First-principles data

Within r2SCAN+rVV10, rhombohedral V4MoSe10 (space group R3m, rhombohedral) is found to have a calculated direct-gap volume deformation potential aV of -1.79 eV, a d ln μ/d ln V of the magnetic moment μ of 0.45 and a B of 34.0 GPa.
Within r2SCAN+rVV10, SrCa2SnSe4 (space group P2/m) is found to have a calculated direct-gap volume deformation potential aV of 0.30 eV and a B of 52.1 GPa.
Within r2SCAN, monoclinic BaGd2Si3O10 (space group P21/m, monoclinic) is found to have a calculated direct-gap volume deformation potential aV of -3.54 eV, a d ln μ/d ln V of the magnetic moment μ of 0.01 and a B of 89.6 GPa.
monoclinic Ca2NiAsO6 (space group P21/m, monoclinic) was studied in r2SCAN+U, where its calculated direct-gap volume deformation potential aV equals -0.89 eV, its d ln μ/d ln V of the magnetic moment μ equals 1.56 and its B equals 154 GPa.
Within r2SCAN, HfCrFeAl (space group F-43m) is found to have a calculated direct-gap volume deformation potential aV of 1.25 eV, a d ln μ/d ln V of the magnetic moment μ of 1.38 and a B of 131 GPa.
rhombohedral RbNa2Au3As2 (space group R-3m, rhombohedral) was studied in r2SCAN+rVV10, where its calculated direct-gap volume deformation potential aV equals 4.83 eV and its B equals 36.2 GPa.
Within r2SCAN, Ag2SnSiS4 (space group Pmn21) is found to have a calculated direct-gap volume deformation potential aV of 2.16 eV and a B of 42.9 GPa.
Within r2SCAN, orthorhombic Zr6O11 (space group Pmm2, orthorhombic) is found to have a calculated direct-gap volume deformation potential aV of 0.55 eV and a B of 175 GPa.
Co3Si7 (space group Im-3m) was studied in r2SCAN, where its calculated direct-gap volume deformation potential aV equals -0.90 eV and its B equals 185 GPa.
triclinic CH2N4 (space group P1, triclinic) was studied in r2SCAN+rVV10, where its calculated direct-gap volume deformation potential aV equals 0.96 eV and its B equals 14.2 GPa.
ludlamite Fe3(PO4)2·4H2O was studied in r2SCAN+U, where its calculated direct-gap volume deformation potential aV equals -1.37 eV, its d ln μ/d ln V of the magnetic moment μ equals 0.02 and its B equals 67.9 GPa.
Within r2SCAN, orthorhombic SrCaZnP2 (space group Cmc21, orthorhombic) is found to have a calculated direct-gap volume deformation potential aV of -1.69 eV and a B of 43.3 GPa.